Computed values

When Cu6 Pt1 (space group R-3m) (-2% (0001) biaxial strain) is calculated with optB88-vdW, the theoretical band gap is 0.00 eV.